We ran DFT-HSE06 on monoclinic Mg$_2$SnZnO$_4$ [P2/m, no. 10] (at 4 GPa) and found that its average electron effective mass is 0.42 m_0. When monoclinic C$_4$H$_8$Cl$_2$N$_8$Zn [P2$_1$/c, no. 14] (at 3 GPa) is calculated with r²SCAN+D3(BJ), the average electron effective mass is 2.20 m_0. We ran DFT-HSE06 on monoclinic Cu$_2$SiS$_3$ (-1.5% biaxial strain in the (001) plane) and found that its average electron effective mass is 0.30 m_0. We ran DFT-r2SCAN on monoclinic tristrontium tungstate (Sr$_3$WO$_6$) [C2/m, no. 12] and found that its average electron effective mass is 1.00 m_0. When monoclinic La$_2$TaNbO$_8$ [C2, no. 5] (+1.6% biaxial strain in the (100) plane) is calculated with DFT-HSE06 (remark: doubtful), the average electron effective mass is 2.62 m_0. We ran DFT-r2SCAN on tetragonal Li$_2$BaNb$_2$O$_7$ [I4/mmm, no. 139] and found that its average electron effective mass is 0.45 m_0. When triclinic C$_{16}$H$_4$Br$_4$N$_4$ [P-1, no. 2] (+3.6% biaxial strain in the (100) plane) is calculated with r²SCAN+D4, the average electron effective mass is 2.66 m_0. We ran DFT-PBEsol on rhombohedral LaAgSeTe [R-3m, no. 166] and found that its average electron effective mass is 0.35 m_0.